## Zr2TiN2 (space group C2/m), (100) surface, 9.2 Å film
SevenNet-l3i5 (machine-learned potential) results
specific surface energy: 1.73 J m⁻²

## InGaAlP3 (space group Cmc21)
DFT (PBEsol) results
remark: without LO-TO splitting
maximum zone-center phonon frequency (no LO-TO splitting): 430 cm⁻¹

## AlCu$_{4}$Sr$_{2}$Ge$_{3}$ (space group P$\bar{4}$m2), neutral Ge vacancy (4-fold site), 30-site supercell
r2SCAN meta-GGA results
mean density of states in a window of roughly ±0.4 eV centred on E$_{F}$: 0.445 states/eV per atom

## Cd2SSe (space group Pmmn), (100) surface, 7.8 Å film
r2SCAN+D3(BJ)-ATM results
ionization energy: 5.31 eV

## In$_{2}$Hf$_{6}$S(1 1 1) surface (space group Fm$\bar{3}$m), 21.0 Å slab
r2SCAN meta-GGA results
specific surface energy: 2.04 J m⁻²

## CuBa$_{2}$N$_{2}$ (space group I4/mmm)
SCAN+rVV10 results
mean density of states in a window of roughly ±0.4 eV centred on E$_{F}$: 0.581 states/eV per atom

## AuRh$_{2}$Mg$_{8}$(0 0 1) surface (space group C2/m), 6.2 Å slab
BEEF-vdW results
workfunction: 3.53 eV

## In$_{8}$PdY$_{2}$ (space group P4/mmm), substitutional Sn impurity at the In site (site 1 of 3), 1-in-24 replacement
r2SCAN meta-GGA results
substitution energy E$_{sub}$: 0.09 eV

## Nb$_{4}$Ta$_{3}$CN$_{6}$ (space group I4mm), substitutional O impurity at the N site (site 3 of 6), with 16.7% oxygen
r2SCAN meta-GGA results
mean density of states in a window of roughly ±0.4 eV centred on E$_{F}$: 0.404 states/eV per atom

## ZnRh$_{2}$Ca$_{2}$ (space group C2/c)
r2SCAN meta-GGA results
mean density of states in a window of roughly ±0.2 eV centred on E$_{F}$: 0.579 states/eV per atom

## Zn$_{5}$Ag$_{2}$Ir (space group C2/m)
r2SCAN meta-GGA results
lattice parameter along the a axis: 5.587 Å
b lattice parameter: 5.594 Å
lattice constant c: 7.955 Å

## TiSiO4 (space group Cmmm), (010) surface, 12.6 Å film
LDA+U results
remark: doubtful: it includes the strain energy of another functional's geometry
specific surface energy: 1.39 J m⁻²

## calcite-type iron borate, substitutional Zn impurity at the Fe site, 1-in-8 replacement
PBEsol+DMFT results
largest local d moment surviving at long times in the paramagnet: 4.706 μB
largest unscreened (instantaneous) d-shell local moment: 4.733 μB

## InAgMg$_{2}$Te$_{4}$ (space group I$\bar{4}$2m), substitutional Ge impurity at the In site, 1-in-4 replacement
r2SCAN+rVV10 results
remark: doubtful: it includes the strain energy of another functional's geometry
substitution energy E$_{sub}$: 1.68 eV

## Ti2ZnSn (space group I4/mmm)
MACE-MPA-0 (machine-learned potential) results
formation energy: -0.30 eV per atom

## Nb2TiK3O9 (space group No. 164), neutral niobium-on-potassium antisite (site 2 of 2), 30-atom host supercell
DFT (PBEsol) results
mean density of states in a window of roughly ±0.4 eV centred on E$_{F}$: 0.113 states/eV per atom

## indium(III) oxide(11$\bar{2}$0) surface (space group R$\bar{3}$), 11.1 Å slab
r2SCAN meta-GGA results
electron affinity χ: 5.53 eV
observed: In2O3 (Ia-3): electron affinity = 4.5 eV

## PtMg$_{2}$SrGe(1 0 0) surface (space group I4mm), 6.6 Å slab
r2SCAN+SOC results
remark: doubtful: it includes the strain energy of another functional's geometry
specific surface energy: 1.09 J m⁻²

## Mg2YAu2 (space group I4/mmm), Ag substituting for Au, 1 in 10
MS0 results
remark: doubtful: it includes the strain energy of another functional's geometry
substitution energy E$_{sub}$: 1.10 eV

## FeSnMgF$_{6}$ (space group C2)
HSE12s results
magnetic moment: 0.44 Bohr magnetons per atom

## Pt$_{3}$Mo$_{7}$W$_{2}$ (space group Pm), substitutional Hf impurity at the Mo site (site 3 of 4), 1-in-14 replacement
DFT (PBEsol) results
lattice parameter along the a axis: 5.607 Å
b lattice parameter: 3.910 Å
lattice constant c: 8.912 Å
average nearest-neighbor distance at the 12-coordinate dopant site: 2.856 Å
ΔV/V (per-atom volumes): 1.463 %

## YRuSi (space group P4/nmm), (100) surface, 6.2 Å film
HSE06 hybrid DFT results
mean density of states in a window of roughly ±0.2 eV centred on E$_{F}$: 0.532 states/eV per atom

## Ga$_{7}$P$_{2}$As$_{2}$Sb$_{3}$ (space group Cm), neutral Sb-on-P antisite (site 2 of 2), supercell size: 28 atoms, reference: pure elements
SCAN+rVV10 results
remark: doubtful: it includes the strain energy of another functional's geometry
E$_{form}$: 0.54 eV

## GeSi$_{15}$ (space group Pmm2), neutral Si vacancy (site 8 of 11), Si-rich case, periodic cell with 32 atoms
DFT (PBEsol) results
E$_{form}$: 3.42 eV